Calculated properties

| Compound | Symmetry | Theory | Rigidity modulus [GPa] | Young's modulus E [GPa] |
|---|---|---|---|---|
| SrNiO2 | #15 | r2SCAN | 38 | 97 |